DFT results

lead zinc oxide (PbZn2O4) (Imma) was studied in r2SCAN, where its magnetic moment per atom equals 0.00 μ_B/atom.